1. Au4Cu2Zn3 in C2/m, No. 12: DFT (PBEsol) lowest zone-center optical phonon frequency (negative if imaginary) 50.47 cm⁻¹